DFT results

Ca$_2$Cr$_3$O$_8$ (P$\bar{1}$) by r²SCAN+U => maximum phonon frequency 741 cm-1, zone-center wavenumber ν$_{LO}$ of the highest longitudinal mode 729 cm-1, mean phonon frequency 387 cm-1, Debye temperature from the mean phonon frequency 742 K, max. phononic bandgap width 7 cm-1, energy of zero-point lattice vibrations 71.9 meV per atom